Computed values

Formula & Case & Method & Remark & Result \\
\hline
amorphous In-Ga-Zn oxide (In:Ga:Zn = 10:1:1) & In atom (bonded to 5 O; to 6 O without the defect; 2.18 Å from the defect) at an O vacancy (charge 0; the missing O was bonded to 3 In and 1 Ga; nearest metals Ga at 1.5 Å, In at 2.2 Å, In at 2.2 Å, In at 2.8 Å and In at 3.6 Å) & r2SCAN meta-GGA & such values missed their lab check, which had only other elements; a learned potential made the glass; the structure isn't a minimum in HSE06; includes a lasting rearrangement of the glass & ¹¹⁵In NMR quadrupolar coupling parameter C_Q -202 MHz; quadrupolar asymmetry parameter ηQ 0.88 \\
amorphous In-Ga-Zn-O (In:Ga:Zn = 2:3:1) & In atom (bonded to 5 O at 2.07 to 2.18 Å), defect-free, melt-quenched sample 7 & HSE06 on r2SCAN geometries & such values missed their lab check, which had only other elements; a learned potential made the glass & ¹¹⁵In NMR quadrupolar coupling parameter C_Q -137 MHz \\
amorphous InGaZnO4 (cooled at 3 K/ps) & In atom (bonded to 5 O; 3.36 Å from the defect) at interstitial H (charge +1; as a hydroxyl; nearest metals Ga at 2.4 Å, Zn at 2.5 Å, In at 2.6 Å, In at 3.1 Å and Zn at 3.1 Å) & HSE06 on r2SCAN geometries & such values missed their lab check, which had only other elements; a learned potential made the glass & ¹¹⁵In NMR quadrupolar coupling parameter C_Q 224 MHz \\
amorphous In-Ga-Zn-O (In:Ga:Zn = 3:2:1) & In atom (bonded to 5 O at 2.03 to 2.26 Å), defect-free, melt-quenched sample 4 & HSE06 on r2SCAN geometries & such values missed their lab check, which had only other elements; a learned potential made the glass & ¹¹⁵In NMR quadrupolar coupling parameter C_Q 218 MHz \\
amorphous In-Ga-Zn-O (In:Ga:Zn = 5:1:6) & In atom (bonded to 5 O; 3.20 Å from the defect) at interstitial H (charge -1; as a hydroxyl; nearest metals Zn at 2.3 Å, Zn at 2.4 Å, Zn at 2.5 Å, In at 2.5 Å and Zn at 2.8 Å) & r2SCAN meta-GGA & such values missed their lab check, which had only other elements; a learned potential made the glass; it may ionize in a larger cell; metals trap two of the electrons, and in HSE06 such forms are almost never as stable as charge +1 & ¹¹⁵In NMR quadrupolar coupling parameter C_Q 206 MHz; quadrupolar asymmetry parameter ηQ 0.53 \\
amorphous oxide of In and Ga in the atomic ratio 1:5 & In atom (bonded to 6 O; 3.77 Å from the defect) at an O vacancy holding one H (charge +1; as H on metal; the missing O was bonded to 1 In and 2 Ga; nearest metals Ga at 1.9 Å, Ga at 2.1 Å, In at 2.2 Å, Ga at 3.6 Å and Ga at 3.6 Å) & r2SCAN meta-GGA & such values missed their lab check, which had only other elements; a learned potential made the glass & ¹¹⁵In NMR quadrupolar coupling parameter C_Q 340 MHz; quadrupolar asymmetry parameter ηQ 0.55 \\
amorphous In-Ga-Zn-O (In:Ga:Zn = 2:1:3) & In atom (bonded to 6 O at 2.07 to 2.42 Å), defect-free, melt-quenched sample 7 & r2SCAN meta-GGA & such values missed their lab check, which had only other elements; a learned potential made the glass; the sign means little, as η is near 1 & ¹¹⁵In NMR quadrupolar coupling parameter C_Q 213 MHz; quadrupolar asymmetry parameter ηQ 0.92 \\
amorphous In-Ga-Zn-O (In:Ga:Zn = 3:1:1) & In atom (bonded to 6 O; 3.92 Å from the defect) at an O vacancy (charge 0; the missing O was bonded to 3 In and 1 Zn; nearest metals In at 1.8 Å, In at 2.1 Å, Zn at 2.4 Å, In at 2.4 Å and Ga at 2.9 Å) & HSE06 on r2SCAN geometries & such values missed their lab check, which had only other elements; a learned potential made the glass & ¹¹⁵In NMR quadrupolar coupling parameter C_Q 115 MHz \\
amorphous oxide of In and Ga in the atomic ratio 3:1 & In atom (bonded to 6 O; 3.78 Å from the defect) at interstitial H (charge +1; as a hydroxyl; nearest metals Ga at 2.5 Å, In at 2.6 Å, In at 2.9 Å, In at 3.0 Å and In at 3.1 Å) & HSE06 on r2SCAN geometries & such values missed their lab check, which had only other elements; a learned potential made the glass & ¹¹⁵In NMR quadrupolar coupling parameter C_Q 295 MHz \\
amorphous In-Ga oxide (In:Ga = 2:1) & In atom (bonded to 5 O; to 4 O without the defect; 3.74 Å from the defect) at an O vacancy (charge 0; the missing O was bonded to 4 In; nearest metals In at 1.7 Å, In at 1.9 Å, In at 2.3 Å, In at 2.4 Å and Ga at 3.5 Å) & HSE06 on r2SCAN geometries & such values missed their lab check, which had only other elements; a learned potential made the glass; it may ionize in a larger cell & ¹¹⁵In NMR quadrupolar coupling parameter C_Q 174 MHz \\
amorphous In2O3 & In atom (bonded to 6 O; to 5 O without the defect; 2.61 Å from the defect) at an O vacancy holding two H (charge +2; as one H on metal and a hydroxyl; the missing O was bonded to 4 In; nearest metals In at 2.1 Å, In at 2.1 Å, In at 2.4 Å, In at 2.6 Å and In at 3.5 Å) & LAK on r2SCAN geometries & such values missed their lab check, which had only other elements; a learned potential made the glass & ¹¹⁵In NMR quadrupolar coupling parameter C_Q -285 MHz \\
amorphous In-Ga-Zn-O (In:Ga:Zn = 1:2:1) & In atom (bonded to 5 O and 1 H; to 6 O without the defect; 1.86 Å from the defect) at an O vacancy holding two H (charge 0; as two H on metals; the missing O was bonded to 2 In, 1 Ga and 1 Zn; nearest metals Zn at 2.1 Å, In at 2.2 Å, Ga at 2.3 Å, In at 2.4 Å and In at 3.3 Å) & HSE06 on r2SCAN geometries & such values missed their lab check, which had only other elements; a learned potential made the glass & ¹¹⁵In NMR quadrupolar coupling parameter C_Q 367 MHz \\